Simulation summary

We ran PET-OMat-S (machine-learned potential) on ordered BaAg$_2$ZnSi$_{0.5}$Ge$_{0.5}$ (space group Pmm2) (periodic 1/1 multilayer) (remark: doubtful: it relaxed to a cell whose proportions differ from the given one's by over 8%) and found that its bulk modulus is 50 GPa.

When PdAu4 (space group Immm) is calculated with optB86b-vdW (remark: doubtful: it includes the strain energy of another functional's geometry), the formation energy is -0.06 eV per atom.

When FeNb$_2$ (space group I4/mmm) is calculated with SevenNet-0 (machine-learned potential) (remark: doubtful: it relaxed to a cell whose proportions differ from the given one's by over 8%), the formation energy is -0.04 eV per atom.

We ran r2SCAN+SOC on ordered Hf$_{0.5}$Ti$_{0.5}$In$_{0.5}$Al$_{0.25}$Ga$_{0.25}$ (space group Pmm2) (periodic 2/2 multilayer) and found that its formation energy is -0.36 eV per atom.

When 1T-MnSe$_2$ (space group P$\bar{3}$m1) is calculated with PBEsol+DMFT, the largest lasting moment of a d shell in the paramagnet is 3.117 μB and the largest instantaneous moment of a d shell is 3.361 μB.

We ran HSE06 on C$_2$Ge$_2$PbSn (space group Imm2) (periodic 1/1 multilayer) (remark: doubtful: the cells may differ in a second way, such as a distortion that only some of them made, so their differences needn't come from the stated change) and found that its density of states within about 0.4 eV of the Fermi level is 0.202 states/eV per atom.

We ran SG4 on In$_3$Ni$_4$Sn$_3$ (space group P2/m) (periodic 1/1 multilayer) and found that its density of states within about 0.4 eV of the Fermi level is 0.407 states/eV per atom.

We ran r²SCAN on AuO$_2$Y (space group P6$_3$/mmc) and found that its lattice constant a is 3.555 Å, its lattice constant c is 12.07 Å, its density is 7.992 g/cm³, its mean distance to the nearest neighbour is 2.087 Å and its mean distance from Y to its 6 nearest neighbours is 2.281 Å.

When ordered Cs$_{2.5}$K$_{0.5}$As (space group P$\bar{6}$m2) is calculated with rSCAN, the density of states within about 0.4 eV of the Fermi level is 0.406 states/eV per atom.

When AsCdPPb (space group I2$_1$2$_1$2$_1$) (periodic 1/1 multilayer) is calculated with LAK, the calculated band gap is 0.00 eV.

When CaGa$_3$Li (space group I$\bar{4}$m2) is calculated with r²SCAN, the volume is 19.4 Å³ per atom.

We ran HSE06 on Ag$_2$Ga (space group Cmcm) and found that its density of states within about 0.4 eV of the Fermi level is 0.244 states/eV per atom.